First-principles data

| crystal | space group | case | functional | remark | result |
|---|---|---|---|---|---|
| rhombohedral GeSn8C | R3m | pressure: 1 GPa | DFT-r2SCAN | - | electronic DOS in a window of about ±0.2 eV centered on the Fermi energy 0.203 states/eV per atom |
| tetragonal Al2GaP2As | I4mm | - | DFT (LDA) | - | electronic DOS in a window of about ±0.2 eV centered on the Fermi energy 0.436 states/eV per atom |
| tetragonal ordered Mo0.5W0.5Se3 | P4mm | - | LAK | doubtful | electronic DOS in a window of about ±0.2 eV centered on the Fermi energy 0.275 states/eV per atom |
| C15 ZrZn2 | Fd-3m | - | DFT-PBEsol | - | electronic DOS in a window of about ±0.2 eV centered on the Fermi energy 1.240 states/eV per atom |
| rhombohedral Rh2Pd3 | R-3m | pressure: 2 GPa | DFT (LDA) | - | electronic DOS in a window of about ±0.2 eV centered on the Fermi energy 1.726 states/eV per atom |
| La2OsRu2Ni | C2/m | - | optPBE-vdW | - | electronic DOS in a window of about ±0.2 eV centered on the Fermi energy 0.710 states/eV per atom |
| tetragonal Nb8Mn | I4/mmm | - | r²SCAN+rVV10 | - | electronic DOS in a window of about ±0.2 eV centered on the Fermi energy 1.131 states/eV per atom |
| tetragonal MgNi2B2 | I4/mmm | - | LDA (VWN) | - | electronic DOS in a window of about ±0.2 eV centered on the Fermi energy 0.541 states/eV per atom |
| tetragonal Pd8Cu | I4/mmm | - | HSE03 | - | electronic DOS in a window of about ±0.2 eV centered on the Fermi energy 1.039 states/eV per atom |
| O3-lithium nickel dioxide | - | pressure: 8 GPa | DFT-r2SCAN | - | electronic DOS in a window of about ±0.2 eV centered on the Fermi energy 0.540 states/eV per atom; average v_F 1.846 10⁵ m/s; DOS spin polarization near E_F 100 %; maximum atom-resolved spin moment 0.924 μ_B |
| Fe5Si | P4/mmm | - | DFT-HSE06 | - | electronic DOS in a window of about ±0.2 eV centered on the Fermi energy 0.405 states/eV per atom; DOS spin polarization near E_F -40.18 %; Hill-averaged shear modulus G_H 51.65 GPa; aggregate Young's modulus Y (VRH) 134.9 GPa; elastic constant C11 142.3 GPa; elastic constant C12 86.22 GPa |
| orthorhombic Ni5PtSi3 | Amm2 | - | OFR2 | - | electronic DOS in a window of about ±0.2 eV centered on the Fermi energy 0.253 states/eV per atom |